Computed values

formula	symmetry	case	functional	result
tetragonal TiVO4	I-4m2	started as I-4m2	PBEsol+U	electronic density of states near the Fermi level (within about 0.2 eV) 0.514 states/eV per atom; spin polarisation in the vicinity of the Fermi level 100 %; largest local spin magnetic moment μ_spin 1.154 Bohr magnetons
hexagonal Ni2Ge	P63/mmc	at 6 GPa	vdW-DF	electronic density of states near the Fermi level (within about 0.2 eV) 0.658 states/eV per atom